Calculated properties

Formula, Symmetry, Method, Result
AgF6RbTc, P-31c, r²SCAN, saturation magnetization 0.25 T
AgAu7In2Sn2, I4/mmm, r²SCAN, average volume of silver atoms by Bader partitioning 15.3 Å³; average volume of gold atoms by Bader partitioning 22.4 Å³; average volume of indium atoms by Bader partitioning 25.3 Å³; average volume of tin atoms by Bader partitioning 23.3 Å³
Cl2HgO2Pb2, C2/m, r2SCAN+rVV10, electron effective mass along the b axis 0.40 m0; effective mass of electrons at an angle of 3° to [10−1] 0.46 m0; effective mass of electrons at an angle of 23° to [101] 1.0 m0
Bi3AsO7, P-1, r2SCAN shifted to the HSE06 gap, static refractive index n(0) 2.29; ε_∞ 5.25; n(589 nm) 2.38; optical birefringence (λ → ∞) 0.092; double refraction for 589 nm light 0.105; constringence 20
AuO2Rb5, Cmcm, r2SCAN+rVV10, ΔH_f -0.85 eV per atom
wolframite-type scandium tantalate, -, r²SCAN, ⟨q_Bader⟩(Sc) 2.16 e; ⟨q_Bader⟩(Ta) 3.03 e; ⟨q_Bader⟩(O) -1.30 e
C12H26N8O10Pt, P-1, r2SCAN+rVV10, effective electron mass along a direction 8° from [010] 2.0 m0; effective electron mass at 9° to the a direction 3.5 m0; m_e* (4° from c*) 20 m0
Ca2CdPt2, Immm, r²SCAN, absorptive part of the interband relative permittivity at 0.5 eV 20; absorptive part of the interband relative permittivity at 0.75 eV 21; absorptive part of the interband relative permittivity at 1 eV 20; absorptive part of the interband relative permittivity at 1.25 eV 12; absorptive part of the interband relative permittivity at 1.5 eV 9.9; absorptive part of the interband relative permittivity at 2 eV 12